product complex of the gas-phase ligand exchange Ir(MeCp)(cod) + Al(CH3)3 → Ir(CH3)(cod) + Al(MeCp)(CH3)2, singlet; cod: 1,5-cyclooctadiene / ωB97X-D3(BJ) / Ir-C distance (bond that the reaction breaks): 2.27 Å / Ir-C Mayer bond order (bond that the reaction breaks): 0.85 / Al-C distance (bond that the reaction breaks): 2.90 Å / Al-C Mayer bond order (bond that the reaction breaks): 0.09 / Ir-C distance (bond that the reaction forms): 2.08 Å / Ir-C Mayer bond order (bond that the reaction forms): 1.02
gas-phase protolysis Ir(C2H4)2Cp + HCOOH → Ir(C2H4)2(HCOO) + CpH / ωB97X-D3(BJ) / Ir-C distance (reacting bond in the first reactant): 2.19 Å / Ir-C Mayer bond order (reacting bond in the first reactant): 1.98 / Hirshfeld charge on the Ir in the first reactant: 0.20 e / H-O distance (reacting bond in the second reactant): 0.97 Å / H-O Mayer bond order (reacting bond in the second reactant): 0.95